CsRbGeBrCl3 (Imm2) by SCAN (remark: doubtful: it includes the strain energy of another functional's geometry) -> energy of mixing from CsRbGeBr4 and CsRbGeCl4 in the I4mm structure 14.62 meV/atom